DFT results

- AcSbTe [Pnma]: HSE theoretical VBM–CBM gap 0.76 eV
- GeSi2O6 [I-42m]: HSE theoretical VBM–CBM gap 6.87 eV
- Bi3O4I [P4/mmm]: r²SCAN+rVV10 theoretical VBM–CBM gap 1.62 eV
- HgInGaSe4 [I-4]: HSE06+D3 theoretical VBM–CBM gap 1.71 eV
- Hg3AlCl4 [P-1]: r²SCAN+D4 theoretical VBM–CBM gap 0.50 eV
- LuW [Fd-3m]: r²SCAN theoretical VBM–CBM gap 0.00 eV
- LiTaO3 [Pnna]: HSE theoretical VBM–CBM gap 4.72 eV; vs expt.: LiTaO3 (R3c): band gap = 4.7 eV
- RbTl4F5 [I4/m]: PBE0 theoretical VBM–CBM gap 4.58 eV
- MgCN2 [P63/mmc]: HSE theoretical VBM–CBM gap 4.97 eV
- perovskite KMgF3: r²SCAN0 theoretical VBM–CBM gap 11.12 eV
- Lu3YAl4O12 [Pm]: DD-r²SCANH with spin-orbit coupling theoretical VBM–CBM gap 9.07 eV
- BaCo2(PO4)2 [P-3]: r²SCAN theoretical VBM–CBM gap 2.28 eV